[HSE] VFeP2S6 in No. 5, (001) plane strained biaxially by +2% (remark: doubtful: it includes the strain energy of another functional's geometry): elastic strain energy = 7.188 meV per atom